Simulation summary

InGaZnO4 [P2/m], Sn on Ga's site next to a vacancy of Ga, Ga and Zn ordered in rows, charge -1, spin 1/2, about C1 symmetry by HSE06 (remark: this charge is never the stable one) => total spin population on the Ga atoms -0.01 electrons, total spin population on the In atoms 0.00 electrons, total spin population on the O atoms 0.99 electrons, total spin population on the Sn atoms 0.00 electrons, total spin population on the Zn atoms 0.02 electrons
wurtzite GaN [#186], Zn incorporated on the Ga sublattice, charge 0, spin 1/2, about Cs symmetry by DD-PBE0 on HSE06 geometries => total spin population on the Ga atoms -0.03 electrons, total spin population on the N atoms 0.99 electrons, total spin population on the Zn atoms 0.03 electrons
β-Ga2O3 [C2/m], P on O's site, charge +2, spin 1/2, on the O site with 3 Ga at a mean 1.91 Å, about C1 symmetry by HSE06 (remark: this charge is never the stable one) => total spin population on the Ga atoms 0.09 electrons, total spin population on the O atoms 0.32 electrons, total spin population on the P atoms 0.59 electrons
zincblende GaP [#216], interstitial Ga, charge 0, spin 1/2, about Cs symmetry by r²SCAN on HSE06 geometries (remark: this charge is never the stable one; the state is in doubt) => total spin population on the Ga atoms 0.65 electrons, total spin population on the P atoms 0.35 electrons